Computed values

Hf3Co(001) surface in No. 63 | DFT (r2SCAN) | work function Φ 3.12 eV
NiOsSb4(010) surface in No. 10 | r2SCAN+rVV10 | work function Φ 4.63 eV
DyPdCd2(112) surface in No. 63 | DFT (r2SCAN) | work function Φ 3.93 eV
Ti8C2N3(221) surface in No. 12 | DFT (r2SCAN) | work function Φ 3.64 eV